Calculated properties

compound; system; functional; remark; unit-cell dimension a [Å]; b-axis lattice parameter [Å]; lattice constant c [Å]
Al,W-codoped polar orthorhombic ZrO2 (Pca2₁) with 6.25% Al and 3.12% W on the cation sites; stress-free, one quasi-random Zr29Al2WO64 cell; DFT-r2SCAN; not checked against measurements; 5.320; 5.041; 5.081